formula; case; method; remark; n-type Schottky barrier shift at the top interface with respect to the stoichiometric case [eV]
short-circuited Pt(111)/wurtzite Al0.67Sc0.33N(0001)/Pt(111) capacitor; 8 cation planes, ordered alloy with zigzag minority-cation chains, fcc Pt in-plane strained to the film, abrupt interfaces and one domain, all top-interface cations of the film replaced by Ga, polarization pointing into the film from the top interface; RPBE on r2SCAN+rVV10 geometries; not checked against measurements; -0.23
ferroelectric Pca2_1 Hf0.5Zr0.5O2(111) film sandwiched between Ru(0001) electrodes under short-circuit conditions; 6 cation planes thick, ordered alloy, hcp Ru strained to fit the film, abrupt single-domain model, polarization counted from cubic fluorite, with Mo in place of all the outermost cations and 1 O added for each outermost cation at its top interface, polarized toward the top interface; RPBE on r2SCAN+rVV10 geometries; "not checked against measurements; rough, as the potential in the film isn't linear; the film became distorted at an interface"; 0.29
ferroelectric Pca2_1 ZrO2(001) film sandwiched between Mo(110) electrodes under short-circuit conditions; 8 cation planes thick, bcc Mo strained to fit the film, abrupt single-domain model, polarization counted from cubic fluorite, with 1/2 O added for each outermost cation at its top interface, polarized away from the top interface; LDA on r2SCAN+rVV10 geometries; not checked against measurements; -0.14
a shorted capacitor of wurtzite Al0.67Sc0.33N (0001) between Ti-ended TiN(111) electrodes; 8 cation planes thick, ordered alloy with zigzag chains of the rarer cation, rock-salt TiN strained to fit the film, single domain, with 1/3 F added for each outermost cation at its top interface, polarized toward the top interface; RPBE on r2SCAN+rVV10 geometries; "not checked against measurements; the electrode is strained by up to 5.6%"; -0.49
ferroelectric Pca2_1 Hf0.5Zr0.5O2(001) film sandwiched between W(110) electrodes under short-circuit conditions; 8 cation planes thick, ordered alloy, bcc W strained to fit the film, abrupt single-domain model, polarization counted from cubic fluorite, with 1/2 O added and 1/2 H added for each outermost cation at its top interface, polarized toward the top interface; LDA on r2SCAN+rVV10 geometries; not checked against measurements; -0.29
ferroelectric Pca2_1 HfO2(001) film sandwiched between Mo(110) electrodes under short-circuit conditions; 8 cation planes thick, bcc Mo strained to fit the film, abrupt single-domain model, polarization counted from cubic fluorite, with 1/2 O removed for each outermost cation at its top interface, polarized toward the top interface; LDA on r2SCAN+rVV10 geometries; not checked against measurements; -1.24